Simulation summary

crystal & space group & case & theory & E$_{surf}$ [J/m^2] \\
\hline
ordered TiGa$_{0.5}$Al$_{0.5}$ & Pmmm & (110) surface, 6.9 Å thick & PET-MAD-S 1.6 (machine-learned potential) & 1.84 \\